Calculated properties

## K₂O₂ (Cmce, no. 64)
DFT-r2SCAN results
mean atoms-in-molecules (AIM) charge on K: 0.82 e
mean atoms-in-molecules (AIM) charge on O: -0.82 e

## Rb₃Y₂ZrS₆ (C2/m, no. 12)
r²SCAN+rVV10 results
mean atoms-in-molecules (AIM) charge on Rb: 0.78 e
mean atoms-in-molecules (AIM) charge on Y: 1.98 e
mean atoms-in-molecules (AIM) charge on Zr: 2.10 e
mean atoms-in-molecules (AIM) charge on S: -1.40 e

## Mg₂SiO₄ (Fd3̄m, no. 227)
DFT-r2SCAN results
mean atoms-in-molecules (AIM) charge on Mg: 1.75 e
mean atoms-in-molecules (AIM) charge on Si: 3.31 e
mean atoms-in-molecules (AIM) charge on O: -1.70 e

## CsLiSnCl4 (P21/m)
r²SCAN+rVV10 results
mean atoms-in-molecules (AIM) charge on Cs: 0.88 e
mean atoms-in-molecules (AIM) charge on Li: 0.89 e
mean atoms-in-molecules (AIM) charge on Sn: 1.30 e
mean atoms-in-molecules (AIM) charge on Cl: -0.77 e

## RbNaTa₂O₆ (P4/mmm, no. 123)
DFT-r2SCAN results
mean atoms-in-molecules (AIM) charge on Rb: 0.82 e
mean atoms-in-molecules (AIM) charge on Na: 0.91 e
mean atoms-in-molecules (AIM) charge on Ta: 3.04 e
mean atoms-in-molecules (AIM) charge on O: -1.30 e

## Sc₄MgPd₃ (P4/mmm, no. 123)
DFT-r2SCAN results
mean atoms-in-molecules (AIM) charge on Sc: 1.48 e
mean atoms-in-molecules (AIM) charge on Mg: 1.08 e
mean atoms-in-molecules (AIM) charge on Pd: -2.34 e

## Mg₂MnAl₃S₈ (R3̄m, no. 166)
DFT-r2SCAN results
mean atoms-in-molecules (AIM) charge on Mg: 1.68 e
mean atoms-in-molecules (AIM) charge on Mn: 1.37 e
mean atoms-in-molecules (AIM) charge on Al: 2.37 e
mean atoms-in-molecules (AIM) charge on S: -1.48 e

## Ba₆Ge₂N (P2₁/c, no. 14)
DFT-r2SCAN results
mean atoms-in-molecules (AIM) charge on Ba: 1.09 e
mean atoms-in-molecules (AIM) charge on Ge: -2.17 e
mean atoms-in-molecules (AIM) charge on N: -1.84 e

## Y₂Zn (Pnma, no. 62)
DFT-r2SCAN results
mean atoms-in-molecules (AIM) charge on Y: 1.24 e
mean atoms-in-molecules (AIM) charge on Zn: -2.47 e

## Mn₆O₁₁F (C2, no. 5)
r²SCAN+U results
mean atoms-in-molecules (AIM) charge on Mn: 2.03 e
mean atoms-in-molecules (AIM) charge on O: -1.04 e
mean atoms-in-molecules (AIM) charge on F: -0.72 e

## Cs₄Pb₃Cl₁₀ (I4/mmm, no. 139)
r²SCAN+rVV10 results
mean atoms-in-molecules (AIM) charge on Cs: 0.89 e
mean atoms-in-molecules (AIM) charge on Pb: 1.31 e
mean atoms-in-molecules (AIM) charge on Cl: -0.75 e

## CaBi₂NpO₈ (Cmmm, no. 65)
DFT-r2SCAN results
mean atoms-in-molecules (AIM) charge on Ca: 1.63 e
mean atoms-in-molecules (AIM) charge on Bi: 2.27 e
mean atoms-in-molecules (AIM) charge on Np: 2.82 e
mean atoms-in-molecules (AIM) charge on O: -1.12 e

## TlLaSnBr6 (P-31c)
r²SCAN+rVV10 results
mean atoms-in-molecules (AIM) charge on Tl: 0.73 e
mean atoms-in-molecules (AIM) charge on La: 2.01 e
mean atoms-in-molecules (AIM) charge on Sn: 1.21 e
mean atoms-in-molecules (AIM) charge on Br: -0.66 e

## Y5Cr2C7 (Cmmm)
DFT-r2SCAN results
mean atoms-in-molecules (AIM) charge on Y: 1.71 e
mean atoms-in-molecules (AIM) charge on Cr: 0.94 e
mean atoms-in-molecules (AIM) charge on C: -1.49 e

## FrTlH (R3̄m, no. 166)
r²SCAN+rVV10 results
mean atoms-in-molecules (AIM) charge on Fr: 0.72 e
mean atoms-in-molecules (AIM) charge on Tl: -0.18 e
mean atoms-in-molecules (AIM) charge on H: -0.54 e

## Tb2RuB6 (Pbam)
DFT-r2SCAN results
mean atoms-in-molecules (AIM) charge on Tb: 1.63 e
mean atoms-in-molecules (AIM) charge on Ru: 0.00 e
mean atoms-in-molecules (AIM) charge on B: -0.54 e

## LaI₂Br (Cmcm, no. 63)
r²SCAN+rVV10 results
mean atoms-in-molecules (AIM) charge on La: 1.91 e
mean atoms-in-molecules (AIM) charge on I: -0.62 e
mean atoms-in-molecules (AIM) charge on Br: -0.67 e

## Zr₃NbRh₂ (P4/mmm, no. 123)
DFT-r2SCAN results
mean atoms-in-molecules (AIM) charge on Zr: 1.28 e
mean atoms-in-molecules (AIM) charge on Nb: -0.67 e
mean atoms-in-molecules (AIM) charge on Rh: -1.58 e

## La₂Pd₅Zn₄ (Fmmm, no. 69)
DFT-r2SCAN results
mean atoms-in-molecules (AIM) charge on La: 1.61 e
mean atoms-in-molecules (AIM) charge on Pd: -0.73 e
mean atoms-in-molecules (AIM) charge on Zn: 0.11 e

## Ca₅Pd₄In (P4/mmm, no. 123)
DFT-r2SCAN results
mean atoms-in-molecules (AIM) charge on Ca: 1.33 e
mean atoms-in-molecules (AIM) charge on Pd: -1.38 e
mean atoms-in-molecules (AIM) charge on In: -1.10 e

## UVP (Pnma, no. 62)
DFT-r2SCAN results
mean atoms-in-molecules (AIM) charge on U: 0.78 e
mean atoms-in-molecules (AIM) charge on V: 0.80 e
mean atoms-in-molecules (AIM) charge on P: -1.58 e

## NbZn (P4/mmm)
DFT-r2SCAN results
mean atoms-in-molecules (AIM) charge on Nb: 0.59 e
mean atoms-in-molecules (AIM) charge on Zn: -0.59 e

## SmFeSi (P4/nmm, no. 129)
DFT-r2SCAN results
mean atoms-in-molecules (AIM) charge on Sm: 1.31 e
mean atoms-in-molecules (AIM) charge on Fe: -0.14 e
mean atoms-in-molecules (AIM) charge on Si: -1.18 e

## LiLa(CN₂)₂ (P2₁/m, no. 11)
DFT-r2SCAN results
mean atoms-in-molecules (AIM) charge on Li: 0.89 e
mean atoms-in-molecules (AIM) charge on La: 2.18 e
mean atoms-in-molecules (AIM) charge on C: 1.72 e
mean atoms-in-molecules (AIM) charge on N: -1.63 e